{"formula": "orthorhombic ordered Ge₀.₅Si₀.₅O₂", "sg": "Immm, orthorhombic", "xc": "DFT-PBEsol", "volume [A^3/atom]": 8.7}
{"formula": "orthorhombic AgCuAl₂", "sg": "Pmm2, orthorhombic", "case": "+3% strain applied along the [001] axis", "xc": "EAM (force field)", "remark": "doubtful: it relaxed to a cell whose proportions differ from the given one's by over 8%", "volume [A^3/atom]": 15.9}
{"formula": "rhombohedral TiSiC₂", "sg": "R3m, rhombohedral", "case": "-0.8% strain applied along the [11-20] axis", "xc": "HSE06+D3(BJ)", "theoretical E_g^dir [eV]": 2.203}
{"formula": "SrPbRu2O6", "sg": "Pmma", "case": "Pmma order with 67% unlike pairs", "xc": "DFT (LDA)", "remark": "doubtful: it includes the strain energy of another functional's geometry", "total-energy difference E − E(ordered Imm2) [meV/atom]": 3.417}
{"formula": "Al2Ga4P3As3", "sg": "P1", "case": "-3% uniaxial strain along [010], other dimensions held", "xc": "DFT (r2SCAN)", "average electron effective mass [mₑ]": 0.39}
{"formula": "defect chalcopyrite CdIn2Te4", "sg": "I-4", "xc": "DFT-PBE", "lattice parameter a [Å]": 6.407, "c-axis lattice parameter [Å]": 12.70, "ρ [g/cc]": 5.431, "mean nearest-neighbour (NN) spacing [Å]": 2.852, "observed": "a = 6.23 Å (thiogallate, x-ray powder diffraction), density = 5.9 g/cm³ (defect chalcopyrite)"}
{"formula": "hexagonal ordered Ta₀.₅Nb₀.₅N", "sg": "P-6m2, hexagonal", "xc": "PET-OMat-S (machine-learned potential)", "total-energy difference E − E(ordered Pmm2) [meV/atom]": 1.437}
{"formula": "monoclinic ordered Ge₁.₅Si₁.₅N₄", "sg": "Pm, monoclinic", "case": "-1.5% strain applied along the [010] axis", "xc": "HSE06@PBE", "theoretical E_g^dir [eV]": 4.931}
{"formula": "LaBiSc2O6", "sg": "P-3m1", "xc": "MACE-MPA-0 (machine-learned potential)", "B_0 [GPa]": 132}
{"formula": "monoclinic Pd₄Au₃Ag", "sg": "C2/m, monoclinic", "case": "ε_biax = +3% in the (100) plane", "xc": "DFT-PBE", "theoretical bandgap [eV]": 0.00}
{"formula": "tetragonal Ga₃AsSb₂", "sg": "I-4m2, tetragonal", "case": "+1.2% strain applied along the [001] axis", "xc": "DFT-PBEsol", "strain averaged over the two transverse directions [%]": -0.366}
{"formula": "BiCl3", "case": "sheet, on the lattice of YCl3", "xc": "DFT-PBE", "ionization energy [eV]": 7.75}